First-principles data

a-InGaZnO4 at a low density of 5.53 g/cm³, O atom (neighbours Ga at 1.81 Å (which has 5 O), Zn at 1.93 Å (4 O), Zn at 1.96 Å (4 O); 3.48 Å from the defect) at an O vacancy holding one H (charge +1; as H on metal; the missing O was bonded to 1 Ga and 3 Zn; nearest metals Ga at 1.9 Å, Zn at 2.1 Å, Zn at 2.7 Å, Zn at 3.3 Å and Zn at 3.4 Å); HSE06 ΔSCF on r²SCAN geometries (remark: not checked against measurements; a learned potential made the glass; without the cell's charged background, about 0.2 eV higher per unit of positive charge); ΔEB(O 1s) with respect to the pristine-film O average: -0.88 eV